| Compound | Symmetry | Case | Method | Remark | Result |
|---|---|---|---|---|---|
| KInSiGeO6 | C2 | - | PBEsol+D3 | - | CBM effective mass 0.38 m_e |
| Y2CN2O2 | P-3m1 | +2.25% shear strain between [11-20] and [1-100] | r2SCAN meta-GGA | - | mean nearest-neighbour distance 1.793 angstrom; shortest bond length from Y to its first coordination sphere 2.218 angstrom; longest Y–X distance (X = first-shell neighbor) 2.593 angstrom |
| Zn2ZrO4 | Imma | - | vdW-DF3-opt2 | - | volume 12.0 Å³ per atom |
| Zr2Ta2Cu | I4/mmm | - | DFT (PBEsol) | - | volume 18.2 Å³ per atom |
| TaWMo2S8 | P3m1 | - | r2SCAN+rVV10 | - | N(E) within ~0.4 eV of EF 0.177 states/eV per atom |
| AgCuPS4 | I-4 | -4.5% biaxial strain in the (001) plane | r2SCAN meta-GGA | - | N(E) within ~0.2 eV of EF 0.915 states/eV per atom; strain energy Es 9.102 meV per atom; ⟨σ∥⟩ (tension positive) -0.994 GPa |
| F1 Na3 Te1 | Pm-3m, No. 221 | - | DFT (PBEsol) | without LO-TO splitting | highest phonon wavenumber at q = 0 (without LO–TO splitting) 247 cm-1 |
| Ba2 Mg2 O2 Se1 Te1 | P3m1, No. 156 | - | r2SCAN meta-GGA | - | static dielectric constant 9.6 |
| Cs1 I3 V1 | P6_3/mmc, No. 194 | - | PBEsol+DMFT | not the ground state | theoretical band gap 2.44 eV |
| ordered GaP0.4As0.6 | C2, No. 5 | - | DFT (PBEsol) | - | bulk modulus K 75 GPa |
| Ge3 Pd3 Ta1 Ti2 | Amm2, No. 38 | - | DFT-LDA | - | formation enthalpy -0.66 eV atom⁻¹ |
| Cd1 Sb4 Te1 Tl4 | R3m, No. 160 | in the CdTl4Sb4Se lattice | HSE12s | - | theoretical band gap 0.00 eV |
| Al2 Mo1 Ti2 | C2/m, No. 12 | - | r2SCAN+SOC | - | volume 15.9 Å³ per atom |
| LiZnSeCl | R3m | - | DD-PBE0 | - | theoretical band gap 3.71 eV |
| Pd3 Pt1 Te4 | C2/m, No. 12 | - | HSE06 hybrid DFT | - | theoretical band gap 0.00 eV |
| Cu1 Ge2 La2 Pd1 | P-6m2, No. 187 | under uniaxial strain of +1.6% in the [1-100] direction | DFT (PBEsol) | without LO-TO splitting | highest phonon wavenumber at q = 0 (without LO–TO splitting) 228 cm-1 |
| Ba1 O6 Pb1 W1 | P312, No. 149 | - | r2SCAN meta-GGA | - | volume 16.5 Å³ per atom |
| Cl4 I2 Rb2 Se1 | I4/mmm, No. 139 | - | DFT (PBEsol) | doubtful | hole effective mass (harmonic mean over directions) 0.953 m_e |
| Ag1 As2 Ga3 Se2 | P-4m2, No. 115 | - | DFT (PBEsol) | - | bulk modulus K 64 GPa |
| Cd1 Cs2 F6 Rb1 | C2/m, No. 12 | - | SevenNet-0 (machine-learned potential) | - | formation enthalpy -2.34 eV atom⁻¹ |
| Rb1 Rh1 Se2 | R3m, No. 160 | - | DFT (PBEsol) | - | bulk modulus K 58 GPa |
| Al1 Ba1 In1 | I4/mmm, No. 139 | - | r2SCAN+SOC | - | N(E) within ~0.2 eV of EF 0.514 states/eV per atom |
| Bi1 Nb1 Ti2 | P4/mmm, No. 123 | - | r2SCAN meta-GGA | - | formation enthalpy -0.18 eV atom⁻¹ |
| Ag3SbTe3 | R3c | - | mTASK | - | CBM effective mass 0.37 m_e |